First-principles data

CdHgAsBr (Pmma) by r2SCAN+rVV10 => Δa/a (%) per 1% ΔV/V 0.10, per cent change in b-axis length for a unit-cell volume change of 1 per cent 0.07, percentage change in lattice constant c for a volume change of 1% 0.82